DFT results

formula & case & method & remark & result \\
\hline
hydrogenated amorphous silicon carbonitride (SiCN:H) with 39% H (modelled as Si36N22C28H54) & reaction Si-C + NH3 → Si-NH2 + H-C of one molecule with one Si-C bond, at one 1.92 Å bond picked for a low transition state, with the attacked Si bonded to 2 N and 2 C, and the leaving C to 1 H and 3 Si at angles of 93°, 102° and 146° to the bond, at the transition state & r2SCAN+rVV10 & the glass is a bond-switching model & imaginary frequency (rest of the glass fixed) 677 cm^-1; Si···C separation of the attacked centre and the leaving atom 2.58 Å; internuclear distance r between the attacked silicon and the nitrogen of the attacking molecule 1.90 Å; interatomic distance between the reacting molecule's N and the migrating H 1.13 Å; C(leaving)–H(transferred) distance 1.59 Å \\
borophosphosilicate glass (BPSG) with 3 B and 2 P atoms per 14 Si atoms (Si28B6P4O75 cell) & reaction B-O + HCl → B-Cl + H-O of one molecule with one B-O bond, at one 1.37 Å bond picked for a low transition state, with the attacked B bonded to 3 O, and the leaving O to 1 B and 1 Si at an angle of 118° to the bond, at the transition state & r2SCAN+rVV10 & the glass is a bond-switching model; the attacked bond doesn't fully break & imaginary frequency (rest of the glass fixed) 549 cm^-1; B···O separation of the attacked centre and the leaving atom 1.52 Å; internuclear distance r between the attacked boron and the chlorine of the attacking molecule 2.28 Å; interatomic distance between the reacting molecule's Cl and the migrating H 1.72 Å; O(leaving)–H(transferred) distance 1.10 Å \\
amorphous Si36F8O68 representing fluorosilicate glass (SiOF) with 7 at.% F & reaction Si-F + HF → Si-F + HF of one molecule with one Si-F bond, at one 1.58 Å bond picked as typical, with the attacked Si bonded to F at 1.58, O at 1.60, O at 1.61 and O at 1.61 Å, and the leaving F to 1 Si, at the transition state & r2SCAN+rVV10 & the glass is a bond-switching model & imaginary frequency (rest of the glass fixed) 415 cm^-1; Si···F separation of the attacked centre and the leaving atom 1.78 Å; internuclear distance r between the attacked silicon and the fluorine of the attacking molecule 1.91 Å; interatomic distance between the reacting molecule's F and the migrating H 1.08 Å; F(leaving)–H(transferred) distance 1.29 Å \\
a-SiC:H (42 at.% H, Si40C44H60) & reaction Si-H + H2 → Si-H + H2 of one molecule with one Si-H bond, at one 1.47 Å bond picked for a low transition state, with the attacked Si bonded to 1 H and 3 C, and the leaving H to 1 Si, at the transition state & r2SCAN+rVV10 & the glass is a bond-switching model; other bonds change too & imaginary frequency (rest of the glass fixed) 1345 cm^-1; Si···H separation of the attacked centre and the leaving atom 1.72 Å; separation between the Si under attack and the incoming molecule's attacking H 1.76 Å; distance between the molecule's attacking and transferred hydrogen atoms 1.08 Å; d(H_leaving–H_transferred) 1.02 Å \\